First-principles data

Calculations on Cu9Zn7Ga2 (P-31m) with r2SCAN, for the best-conducting or the mean polarisation yield an energy of the lowest plasmon for the best-conducting or the mean polarisation of 13.88 eV.
With r2SCAN, for the best-conducting or the mean polarisation, we obtain for 3R-TaS2 (R3m) (wavelength: 633, thickness: 10) an energy of the lowest plasmon for the best-conducting or the mean polarisation of 1.16 eV and a photon energy at which transitions between bands give an ε2 of 1 for the best-conducting or the mean polarisation of 1.96 eV.
With r2SCAN, for the best-conducting or the mean polarisation, we obtain for Nd7ThB48 (I4/mmm) an energy of the lowest plasmon for the best-conducting or the mean polarisation of 1.98 eV.
Calculations on Sn2S3 (R-3m) with r2SCAN+rVV10, for the best-conducting or the mean polarisation yield an energy of the lowest plasmon for the best-conducting or the mean polarisation of 1.54 eV.
Calculations on Li3Au2Sn2 (P-4m2) with r2SCAN, for the best-conducting or the mean polarisation yield an energy of the lowest plasmon for the best-conducting or the mean polarisation of 2.81 eV.
With r2SCAN, for the best-conducting or the mean polarisation, we obtain for ThMgNi4 (F-43m) (remark: above a zero of ε1 at 0.15 eV that is too damped to count) an energy of the lowest plasmon for the best-conducting or the mean polarisation of 9.94 eV.
With r2SCAN, for the best-conducting or the mean polarisation, we obtain for Ca9Pd (Cmcm) an energy of the lowest plasmon for the best-conducting or the mean polarisation of 4.18 eV.
With r2SCAN, for the best-conducting or the mean polarisation, we obtain for Ir3In3Ge4 (Im-3m) (remark: above a zero of ε1 at 0.52 eV that is too damped to count) an energy of the lowest plasmon for the best-conducting or the mean polarisation of 16.93 eV.
Calculations on Ag3In8Ga (P422) (wavelength: 633, thickness: 10) with PBEsol, for the best-conducting or the mean polarisation yield an energy of the lowest plasmon for the best-conducting or the mean polarisation of 10.69 eV.
With r2SCAN, for the best-conducting or the mean polarisation, we obtain for NiCu3Ga4Al4 (I-42m) (remark: above a zero of ε1 at 2.15 eV that is too damped to count) an energy of the lowest plasmon for the best-conducting or the mean polarisation of 15.92 eV.
Calculations on Hf2Mn3Ir (R-3m) with r2SCAN, for the best-conducting or the mean polarisation (remark: above a zero of ε1 at 0.11 eV that is too damped to count) yield an energy of the lowest plasmon for the best-conducting or the mean polarisation of 16.04 eV.
With r2SCAN, for the best-conducting or the mean polarisation, we obtain for Li12Ca2La2Te3 (R-3m) (remark: above a zero of ε1 at 2.54 eV that is too damped to count) an energy of the lowest plasmon for the best-conducting or the mean polarisation of 9.67 eV.
Calculations on Cu4Si (P213) with r2SCAN, for the best-conducting or the mean polarisation (remark: above a zero of ε1 at 0.23 eV that is too damped to count) yield an energy of the lowest plasmon for the best-conducting or the mean polarisation of 16.78 eV.
Calculations on InSn4Sb7 (P-3m1) with r2SCAN+rVV10, for the best-conducting or the mean polarisation yield an energy of the lowest plasmon for the best-conducting or the mean polarisation of 14.68 eV.
Calculations on Te5Se (I4/mmm) with r2SCAN+rVV10, for the best-conducting or the mean polarisation yield an energy of the lowest plasmon for the best-conducting or the mean polarisation of 5.58 eV.
With r2SCAN, for the best-conducting or the mean polarisation, we obtain for CaMgSi4 (Immm) (remark: above a zero of ε1 at 3.16 eV that is too damped to count) an energy of the lowest plasmon for the best-conducting or the mean polarisation of 15.34 eV.
Calculations on Tl3TaSe2 (R3m) with r2SCAN+rVV10, for the best-conducting or the mean polarisation (remark: above a zero of ε1 at 4.08 eV that is too damped to count) yield an energy of the lowest plasmon for the best-conducting or the mean polarisation of 13.39 eV.
Calculations on ordered In0.5Ga0.5HfNCl (P-3) (wavelength: 633, thickness: 10) with r2SCAN+rVV10, for the best-conducting or the mean polarisation yield an energy of the lowest plasmon for the best-conducting or the mean polarisation of 3.34 eV.
With r2SCAN, for the best-conducting or the mean polarisation, we obtain for SrZr2N3 (P-3m1) an energy of the lowest plasmon for the best-conducting or the mean polarisation of 1.77 eV.
With PBEsol, for the best-conducting or the mean polarisation, we obtain for Ca5Sm2Rh (R-3m) (wavelength: 633, thickness: 10) an energy of the lowest plasmon for the best-conducting or the mean polarisation of 9.48 eV.
Calculations on ordered Sr0.5Ca0.5NiH3 (Fm-3m) with r2SCAN, for the best-conducting or the mean polarisation yield an energy of the lowest plasmon for the best-conducting or the mean polarisation of 1.89 eV.
Calculations on Ti2TaN3 (P63/mmc) with r2SCAN, for the best-conducting or the mean polarisation (remark: above a zero of ε1 at 0.41 eV that is too damped to count) yield an energy of the lowest plasmon for the best-conducting or the mean polarisation of 15.95 eV.
With r2SCAN, for the best-conducting or the mean polarisation, we obtain for Nb5Te4 (I4/m) (remark: above a zero of ε1 at 1.55 eV that is too damped to count) an energy of the lowest plasmon for the best-conducting or the mean polarisation of 19.86 eV.
With r2SCAN, for the best-conducting or the mean polarisation, we obtain for MgAgGa (Pnma) an energy of the lowest plasmon for the best-conducting or the mean polarisation of 11.02 eV.
Calculations on Sr3Sc4O8 (R-3m) with r2SCAN, for the best-conducting or the mean polarisation yield an energy of the lowest plasmon for the best-conducting or the mean polarisation of 2.04 eV.
Calculations on La7Pt3 (P63mc) with r2SCAN, for the best-conducting or the mean polarisation (remark: above a zero of ε1 at 3.18 eV that is too damped to count) yield an energy of the lowest plasmon for the best-conducting or the mean polarisation of 10.87 eV.
Calculations on CaAl3C3 (P63/mmc) with r2SCAN, for the best-conducting or the mean polarisation yield an energy of the lowest plasmon for the best-conducting or the mean polarisation of 1.73 eV.
Calculations on Li2BaY2Sc2Te6 (R-3m) with r2SCAN, for the best-conducting or the mean polarisation (remark: above a zero of ε1 at 1.71 eV that is too damped to count) yield an energy of the lowest plasmon for the best-conducting or the mean polarisation of 14.38 eV.
Calculations on Sc6SiS5 (C2/m) with r2SCAN, for the best-conducting or the mean polarisation (remark: above a zero of ε1 at 1.78 eV that is too damped to count) yield an energy of the lowest plasmon for the best-conducting or the mean polarisation of 18.94 eV.
Calculations on TaS (P-6m2) with r2SCAN, for the best-conducting or the mean polarisation yield an energy of the lowest plasmon for the best-conducting or the mean polarisation of 2.09 eV.
With r2SCAN, for the best-conducting or the mean polarisation, we obtain for ordered Na0.5Li1.5CuSn (P3m1) (remark: above a zero of ε1 at 3.06 eV that is too damped to count) an energy of the lowest plasmon for the best-conducting or the mean polarisation of 11.68 eV.
Calculations on Ti9B2N8 (R-3m) with r2SCAN, for the best-conducting or the mean polarisation (remark: above a zero of ε1 at 2.70 eV that is too damped to count) yield an energy of the lowest plasmon for the best-conducting or the mean polarisation of 12.90 eV.